Simulation summary

compound & functional & result \\
\hline
an adatom of Al on free-standing monolayer SnSe (puckered) & hybrid DFT (HSE06) & favored charge state with the Fermi energy at the gap centre 1 e; highest accessible stable charge state q 1 e; minimum stable charge state -1 e \\
Cl on N's site beside a vacancy of N in free-standing monolayer h-BN & hybrid DFT (HSE06) & favored charge state with the Fermi energy at the gap centre 0.00 e; highest accessible stable charge state q 1 e; minimum stable charge state -1 e \\
Zr on Se's site in free-standing monolayer 2H-WSe2 & rev-vdW-DF2 & favored charge state with the Fermi energy at the gap centre 0.00 e \\
N adatom defect in free-standing monolayer WSi$_{2}$N$_{4}$ & r2SCAN+rVV10 & favored charge state with the Fermi energy at the gap centre -1 e \\
substitutional Si on the Ge site in a freestanding puckered GeS monolayer & r2SCAN+rVV10 & favored charge state with the Fermi energy at the gap centre 0.00 e \\